| Formula | Case | Functional | Remark | ΔETS relative to the clean surface (gas-phase reference for both) [eV] |
|---|---|---|---|---|
| reaction Ru(acac)3* + O* → Ru(CH3C(O)CHC(CH2)O)(acac)2* + OH* on Ru(0001) precovered with 5.0 O per nm² | 1.59 nm² cell, acac: acetylacetonate | r²SCAN+rVV10//rev-vdW-DF2 | the same calculation in rev-vdW-DF2 missed its lab check on clean surfaces' barriers; the clean surface's cell may differ in width | 1.02 |
| reaction (CH3)3CNH2* → (CH3)3CNH* + H* on Mo(110) with 1.1 toluene per nm² preadsorbed | 1.75 nm² cell | r²SCAN+rVV10//rev-vdW-DF2 | the same calculation in rev-vdW-DF2 missed its lab check on clean surfaces' barriers; the clean surface's cell may differ in width | 0.12 |
| SiH4* → SiH3* + H* on the Si-terminated MnP-type RhSi(011) surface (b < a < c setting) with 15.2 Si nm⁻² preadsorbed | 1.58 nm² cell | r²SCAN+rVV10//rev-vdW-DF2 | the same calculation in rev-vdW-DF2 missed its lab check on clean surfaces' barriers; it binds differently on the clean surface | 0.71 |
| the reaction Al(CH3CH(CH2)CH3)3* → Al(CH3CH(CH2)CH3)2* + CH3CH(CH2)CH3* on Al-terminated RuAl(100) precovered with 2.5 (Cp) per nm² | 1.61 nm² cell | optB88-vdW//rev-vdW-DF2 | the same calculation in rev-vdW-DF2 missed its lab check on clean surfaces' barriers; the clean surface was searched harder than the layer; it binds differently on the clean surface | 0.68 |